Task: estimate the r2SCAN+rVV10 result for the band of the rock of CH3 bonded to Si (mixed with the antisymmetric Si-C stretch of CH3 bonded to Si; the lower in wavenumber of 2 such; 2 modes per cell) at the reacting site after the step Si-H* + SiMe3(NMe2) → Si-SiMe3* + HNMe2 on H–Si(111) (one Si–H bond per surface Si) (in-plane cell area of 1.2 nm²) (remark: the product may have lower forms).
Answer: contribution of the assigned motion to the band 51 %

Task: estimate the r2SCAN+rVV10 result for the band of the Si-O stretch of OH bonded to Si (mixed with the motion of the slab's own bonds; bend of OH bonded to Si; one mode per cell) at the reacting site after the step O-H* + SiHCl3 → O-SiHCl2* + HCl on amorphous SiO2 surface model (OH coverage = 4.1 nm⁻²) (in-plane cell area of 1.5 nm²) (remark: one small patch, and a learned potential made the glass; the product may have lower forms; less sure, as it couples to atoms that were held).
Answer: contribution of the assigned motion to the band 61 %

Q: What does r2SCAN+rVV10 give for the band of the scissor of CH2 bonded to N and Ru (mixed with the umbrella of CH3 bonded to N; one mode per cell) at the reacting site after the step NMe2* → MeN=CH2* + H* (earlier: NMe2 is adsorbed alone) on Ru(0001) (clean) (in-plane cell area of 1.0 nm²) (remark: the product may have lower forms)?
A: The contribution of the assigned motion to the band is 72 %.

Q: What does r2SCAN+rVV10 give for the band of the wag of NH2 bonded to Hf (mixed with the torsion of NH2 bonded to Hf; one mode per cell) at the reacting site after the step N-HfCl2(NH2)* + NH3 → N-HfCl(NH2)2* + HCl (earlier: HfCl4 binds at N-H and loses Cl as HCl, then NH3 replaces the grafted group's Cl with NH2, releasing HCl) on β-phase Si3N4 (0001) surface with areal densities of 6.0 NH2/nm² and 6.0 NH/nm² (in-plane cell area of 1.5 nm²) (remark: the product may have lower forms; less sure, as it couples to atoms that were held)?
A: The contribution of the assigned motion to the band is 41 %.

Q: What does r2SCAN+rVV10 give for the band of the up-and-down vibration of H bonded to three Mo (mixed with the in-plane vibration of H bonded to three Mo; one mode per cell) at the reacting site after the step NMe2* → MeN=CH2* + H* (earlier: NMe2 is adsorbed alone) on Mo(110) (clean) (in-plane cell area of 1.1 nm²) (remark: the product may have lower forms)?
A: The contribution of the assigned motion to the band is 56 %.

Task: estimate the r2SCAN+rVV10 result for the band of the twist of CH2 bonded to two C (mixed with the bend of CH bonded to two C and Ru; wag of CH2 bonded to C and Ir; the lower in wavenumber of 2 such; one mode per cell) at the reacting site after the step Ru(EtCp)2 → C14H17Ru* + H* (Ru(EtCp)2 dissociates at a C-H bond of an ethyl's CH3) on Ir(111) (clean) (in-plane cell area of 1.0 nm²) (remark: the product may have lower forms).
Answer: contribution of the assigned motion to the band 26 %

Q: What does r2SCAN+rVV10 give for the band of the bend of OH bonded to three Al (the lower in wavenumber of 2 such; one mode per cell) at the reacting site after the step O-SiMe3* + Al2Me6 → O-Al2Me5* + SiMe4 (earlier: SiMe3(NMe2) binds at O-H and loses NMe2 as HNMe2) on α-Al2O3(0001) (hydroxylated, bridging OH: 15.3 nm⁻²) (in-plane cell area of 1.4 nm²) (remark: the product may have lower forms; less sure, as it couples to atoms that were held)?
A: The contribution of the assigned motion to the band is 79 %.

Task: estimate the r2SCAN+rVV10 result for the band of the wag of SiH2 bonded to two O (mixed with the antisymmetric Si-O stretch of O bonded to Ga and Si; one mode per cell) at the reacting site after the step O-H* + O-SiH2(NHtBu)* → (O)2SiH2* + tBuNH2 (earlier: SiH2(NHtBu)2 binds at O-H and loses NHtBu as tBuNH2) on amorphous InGaZnO4 surface model (OH coverage = 6.9 nm⁻²) (in-plane cell area of 1.2 nm²) (remark: one small patch, and a learned potential made the glass; the product may have lower forms).
Answer: contribution of the assigned motion to the band 54 %

Q: What does r2SCAN+rVV10 give for the band of the antisymmetric Hf-O stretch of OH bonded to two Hf (the higher in wavenumber of 2 such; one mode per cell) at the reacting site after the step O-HfCl3* + H2O → O-HfCl2(OH)* + HCl (earlier: HfCl4 binds at O-H and loses Cl as HCl) on amorphous HfO2 surface model (OH coverage = 6.7 nm⁻²) (in-plane cell area of 1.2 nm²) (remark: one small patch, and a learned potential made the glass; the product may have lower forms; less sure, as it couples to atoms that were held)?
A: The contribution of the assigned motion to the band is 78 %.

Q: What does r2SCAN+rVV10 give for the band of the rock of CH3 bonded to N (the 3rd highest in wavenumber of 3 such; 2 modes per cell) at the reacting site after the step SiMe3(NMe2) → SiMe3* + NMe2* on clean β-Ga2O3(010) surface (in-plane cell area of 1.4 nm²) (remark: the product may have lower forms)?
A: The contribution of the assigned motion to the band is 76 %.

Task: estimate the r2SCAN+rVV10 result for the band of the rock of CH3 bonded to Si and W (mixed with the rock of CH3 bonded to Si; the higher in wavenumber of 2 such; one mode per cell) at the reacting site after the step SiMe3(NMe2) → SiMe3* + NMe2* on bare W(110) (1.1 nm² cell) (remark: the product may have lower forms).
Answer: contribution of the assigned motion to the band 59 %

Task: estimate the r2SCAN+rVV10 result for the band of the rock of SH2 bonded to Zn (mixed with the wag of SH2 bonded to Zn; 3 modes per cell) at the reacting site before the step S-H* + MoO2Cl2 → S-MoO2Cl* + HCl on zinc-blende ZnS(110) with 1 ML of H2S (one per surface Zn), one-third dissociated into SH and H (in-plane cell area of 1.2 nm²).
Answer: contribution of the assigned motion to the band 72 %

Q: What does r2SCAN+rVV10 give for the band of the rock of CH3 bonded to C (mixed with the skeletal bend at N bonded to two C and Hf; skeletal bend at Hf bonded to two Ge and three N; the 3rd highest in wavenumber of 3 such; one mode per cell) at the reacting site after the step Hf(NEtMe)4 → Hf(NEtMe)3* + NEtMe* on clean Ge(100)-p(2×2) with buckled dimers (in-plane cell area of 1.3 nm²) (remark: the product may have lower forms)?
A: The contribution of the assigned motion to the band is 29 %.